Computed values

Cs₂Ni(SO₄)₂·6H₂O (#14)
functional: r2SCAN+U
electron density-of-states effective mass: 15 mₑ
effective density of states for electrons at T = 300 K: 1.5e+21 cm^-3
CB1–CB2 separation within the CBM spin channel: 0.00 eV
energy distance to the bottom of the conduction band of opposite spin: 0.63 eV
hole eff. mass: 8.9 mₑ
hole DOS mass mdh: 6.5 mₑ

Zr₉VO₂₀ (#1)
functional: r2SCAN+U
electron density-of-states effective mass: 7.7 mₑ
effective density of states for electrons at T = 300 K: 5.4e+20 cm^-3
CB1–CB2 separation within the CBM spin channel: 0.63 eV
energy distance to the bottom of the conduction band of opposite spin: 0.82 eV
hole DOS mass mdh: 13 mₑ
effective valence band density of states (300 K): 1.2e+21 cm^-3

sekaninaite (Fe₂Al₄Si₅O₁₈)
functional: r2SCAN+U
electron density-of-states effective mass: 6.9 mₑ
effective density of states for electrons at T = 300 K: 4.5e+20 cm^-3
CB1–CB2 separation within the CBM spin channel: 0.00 eV
hole DOS mass mdh: 30 mₑ
effective valence band density of states (300 K): 4e+21 cm^-3
splitting between the top valence band and the next same-spin band: 0.00 eV

Ba₂HfTiN₄ (#99)
functional: r²SCAN
electron density-of-states effective mass: 1.1 mₑ
effective density of states for electrons at T = 300 K: 2.9e+19 cm^-3
energy distance from the lowest conduction band to the next: 0.55 eV
hole eff. mass: 0.83 mₑ
hole DOS mass mdh: 4.4 mₑ
effective valence band density of states (300 K): 2.3e+20 cm^-3

Li₂PtI₆ (#148)
functional: r2SCAN+rVV10
electron density-of-states effective mass: 4.4 mₑ
effective density of states for electrons at T = 300 K: 2.3e+20 cm^-3
energy distance from the lowest conduction band to the next: 0.09 eV
hole eff. mass: 1.4 mₑ
hole DOS mass mdh: 2.0 mₑ
effective valence band density of states (300 K): 7e+19 cm^-3

half-Heusler ScNiSb
functional: r²SCAN
electron density-of-states effective mass: 2.6 mₑ
effective density of states for electrons at T = 300 K: 1.1e+20 cm^-3
energy distance from the lowest conduction band to the next: 1.49 eV
hole eff. mass: 0.42 mₑ
hole DOS mass mdh: 1.4 mₑ
effective valence band density of states (300 K): 4e+19 cm^-3

Tl₂PbNiF₆ (#59)
functional: r2SCAN+U
electron density-of-states effective mass: 1.9 mₑ
effective density of states for electrons at T = 300 K: 6.4e+19 cm^-3
CB1–CB2 separation within the CBM spin channel: 0.00 eV
hole eff. mass: 1.9 mₑ
hole DOS mass mdh: 2.0 mₑ
effective valence band density of states (300 K): 7e+19 cm^-3

NaTlSr₂Br₆ (#146)
functional: r2SCAN+rVV10
electron density-of-states effective mass: 0.95 mₑ
effective density of states for electrons at T = 300 K: 2.3e+19 cm^-3
energy distance from the lowest conduction band to the next: 1.04 eV
hole eff. mass: 5.4 mₑ
hole DOS mass mdh: 7.3 mₑ
effective valence band density of states (300 K): 4.9e+20 cm^-3

C₂₄H₃₀O₁₈P₆Tb₂ (#2)
functional: r2SCAN+rVV10
electron density-of-states effective mass: 4.2 mₑ
effective density of states for electrons at T = 300 K: 2.2e+20 cm^-3
energy distance from the lowest conduction band to the next: 0.05 eV
hole eff. mass: 5.6 mₑ
hole DOS mass mdh: 5.3 mₑ
effective valence band density of states (300 K): 3.1e+20 cm^-3

RbNaThBr₆ (#163)
functional: r2SCAN+rVV10
electron density-of-states effective mass: 35 mₑ
effective density of states for electrons at T = 300 K: 5.2e+21 cm^-3
energy distance from the lowest conduction band to the next: 0.00 eV
hole eff. mass: 13 mₑ
hole DOS mass mdh: 21 mₑ
effective valence band density of states (300 K): 2.4e+21 cm^-3

K₂Fe(CO₃)(PO₄) (#11)
functional: r2SCAN+U
electron density-of-states effective mass: 21 mₑ
effective density of states for electrons at T = 300 K: 2.5e+21 cm^-3
CB1–CB2 separation within the CBM spin channel: 0.03 eV
hole DOS mass mdh: 23 mₑ
effective valence band density of states (300 K): 2.8e+21 cm^-3
splitting between the top valence band and the next same-spin band: 0.00 eV

C₃₂H₂₄N₆O₂ (#2)
functional: r2SCAN+rVV10
electron density-of-states effective mass: 5.2 mₑ
effective density of states for electrons at T = 300 K: 2.9e+20 cm^-3
energy distance from the lowest conduction band to the next: 0.00 eV
hole eff. mass: 5.6 mₑ
hole DOS mass mdh: 6.3 mₑ
effective valence band density of states (300 K): 4e+20 cm^-3